Computed values

The (0001) surface of Mg3BN3 (P63/m) (8.9 Å film) was studied in r2SCAN, where its theoretical smallest direct gap equals 2.607 eV.
A 2D sheet of HfPtS$_3$Se (#6) (2-layer slab) was studied in LDA, where its theoretical smallest direct gap equals 0.920 eV.
The $\mathrm{Ni_{In}}$ defect in φ-AgIn$_2$ (1/16 substitution) was studied in r2SCAN, where its density of states within about 0.4 eV of the Fermi level equals 0.386 states/eV per atom.
Within HSE06, a CsRbCaCl$_4$(100) slab (#107) (film 13.3 angstroms in thickness) is found to have a theoretical band gap of 5.80 eV.